homogeneous gas-phase protolytic reaction between TaBr2I3 and HI producing TaBrI4 and HBr by ωB97X-D3(BJ) → first reactant's reacting Ta–Br bond length 2.46 angstrom, Ta–Br Mayer bond order in the first reactant (reacting bond) 1.16, Hirshfeld charge q_Ta in reactant 1 0.39 e, R_H–I (reacting bond in reactant 2) 1.61 angstrom, BO_Mayer(H–I) of the reacting bond in reactant 2 0.99
(0001)-cut slab of B4 (wurtzite, P63mc) AlN with 6 cationic layers and vacuum on both sides, 2×2 cell, with 1 × (Cl⁻ added on the positive face and H⁺ added on the negative face) per 33 Å² cell, faces named by its polarization as cut by r2SCAN+rVV10 (remark: not checked against measurements; the film left that phase as it relaxed, and what it became depends on the search; sensitive to the arrangement of H; the k-mesh can miss a band edge) → ionisation energy E_I on the P+ side 7.79 eV, ionisation energy at the polarisation's negative face 3.81 eV, electron affinity of the positive polar surface 5.17 eV, E_ea (negatively polarised face) 1.19 eV, calculated energy band gap (counting any surface states) 2.6 eV
alpha-quartz germania, vanadium interstitial, in the lowest-energy configuration along its migration path by DFT-r2SCAN (remark: a rival form or path lies close; not checked against measurements) → relaxation volume for q = +2, E_F at the VBM 12.2 Å3, relaxation volume in charge state +2 with the Fermi level at the conduction band minimum 25.6 Å3
a-Ga-Zn-O (cation ratio Ga:Zn = 5:1), O atom (bonded to 3 Ga; 2.43 Å from the defect) at interstitial H (charge -1; as H on metal; nearest metals Ga at 1.6 Å, Ga at 2.3 Å, Ga at 2.8 Å, Ga at 2.9 Å and Zn at 3.0 Å) by DFT-r2SCAN (remark: not checked against measurements; a learned potential made the glass; usually not the lowest form at this charge; without the cell's charged background, about 0.2 eV higher per unit of positive charge; with the core hole its sign may differ) → initial-state ΔBE(O 1s) vs. the O mean in the defect-free film 0.07 eV, initial-state chemical shift of the O 1s XPS binding energy from the same atom's defect-free value -0.13 eV
interstitial O near the interface of amorphous Al2O3 on amorphous In3GaZn2O8, 2.3 Å into the amorphous Al2O3 from interface 1, bonded to 2 O at charge +2, bonded to 1 Al + 1 In + 1 Zn at charge -2 by TASK (remark: one site in one model; the defect moves or rebonds away from this site; its depth differs with its charge; the same calculation in HSE06 missed its lab check) → U_eff (q = 0) 0.34 eV, U_eff (q = -1) 0.37 eV
Si(111), with one OH on each top Si atom, ordered monolayer of the aminosilane C8H21NSi (O-H* + R-SiMe2(NMe2) → O-SiMe2R* + HNMe2, R = butyl) by optB88-vdW on rev-vdW-DF2 geometries (remark: not checked against measurements; a small difference, which magnifies errors) → reaction energy per additional molecule as coverage goes from 2.23 to 2.61 nm⁻² (negative if favourable) -1.2 eV, reaction energy per additional molecule as coverage goes from 2.61 to 3.13 nm⁻² (negative if favourable) 0.8 eV
Si2Cl6 on hydroxylated bixbyite In2O3(111) with 3.4 bridging OH per nm², molecular adsorption, coverage 0.56 nm⁻² by rev-vdW-DF2//r2SCAN+rVV10 (remark: not checked against measurements; at best metastable, as a reacted form is lower in r2SCAN+rVV10; a bond of the surface opens) → adsorption energy E_ads (negative = exothermic) -1.56 eV
bare Cu(111) surface, C atom (bonded to 2 H, N and C) of intact adsorbed HNEtMe, at a coverage of 1.14/nm² by r2SCAN+rVV10 → bonded C–H distance 1.10 angstrom, bonded C–N distance 1.48 angstrom, d(C–C) 1.51 angstrom, height above the topmost non-hydrogen atom of the adsorbate-free surface 3.0 angstrom
gaseous HfF4(NH3), name: amminetetrafluorohafnium by binary-encounter-Bethe (BEB) theory on G0W0 levels//ωB97X-D3(BJ) (remark: not checked against measurements) → electron-impact TICS at 15 eV 0.161 Å², electron-impact TICS at 20 eV 2.07 Å², electron-impact TICS at 30 eV 5.53 Å², electron-impact TICS at 50 eV 9.19 Å², electron-impact TICS at 70 eV 10.7 Å², electron-impact TICS at 100 eV 11.4 Å²
gaseous SeOCl, name: chlorooxoselenium by binary-encounter-Bethe (BEB) theory on G0W0 levels//ωB97X-D3(BJ) (remark: not checked against measurements) → electron energy at the ionization cross section maximum 74 eV
gas-phase dissociative ionization e⁻ + FeCpEt(CO)2 → FeCp(CO)2 + C2H5⁺ + 2 e⁻ by ωB97M-V//ωB97X-D3(BJ) (remark: not checked against measurements) → thermochemical onset at 0 K 9.67 eV
GaF3(01-12) with one added GaF3 unit, reaction Ga* + 3 F* + 2 HNMe2(g) → GaF(NMe2)2(g) + 2 HF(g) at the added Ga atom (originally bonded to 6 F), 2.01 nm² cell by rev-vdW-DF2//r2SCAN+rVV10 (remark: r2SCAN+rVV10 missed its lab check on which materials etch) → overall reaction energy, normalized per atom removed 2.84 eV
a-In-Zn-O (cation ratio In:Zn = 5:1), 12 Zn atoms, defect-free, melt-quenched sample 3 by HSE06 on r2SCAN geometries (remark: such values missed their lab check; a learned potential made the glass) → site-averaged absolute value of C_Q for ⁶⁷Zn (all Zn sites) 18.7 MHz, ⁶⁷Zn QCC C_Q (mean magnitude over the 8 atoms with oxygen coordination number 4) 20.6 MHz, ⁶⁷Zn QCC C_Q (mean magnitude over the 4 atoms with oxygen coordination number 5) 15.1 MHz
silicon vacancy close to the Si(001)/HfSiO4 interface, at a depth of 1.8 Å in the Si from interface 1, between its upper (001) surface and HfSiO4, site bound to 4 Si by DFT-HSE06 (remark: one site in one model; a nearby site is lower; a lower state of another sort isn't counted; the defect moves or rebonds away from this site; includes a wider rearrangement of the stack; this method missed its lab check) → U_eff (q = +1) 0.66 eV
cubic Y2O3 (space group Ia-3), Bi on Y's site, charge -2, on the Y site with 6 O at 2.25 to 2.33 Å by DFT-r2SCAN (remark: such values missed their lab check, which had only other elements) → initial-state Y 3d core-level binding energy shift relative to the pristine crystal for an atom 4.1 Å from the defect center -0.59 eV, initial-state Y 3d core-level binding energy shift relative to the pristine crystal for an atom 4.6 Å from the defect center -0.62 eV
surface reaction SiICH2CHCH2(a) → CH2CHCH2(a) + SiI(a) on NiSi(010) terminated by both Ni and Si atoms (cell with b < a < c) by rev-vdW-DF2 (remark: the saddle has no imaginary mode on a rigid slab; the barrier may be too low, as DFT didn't follow the whole path) → C-Si bond length in the transition state (breaking bond) 2.19 angstrom, Bader charge on the adsorbate in the transition state (net) -0.72 e, zero-point energy correction to the forward activation energy -0.02 eV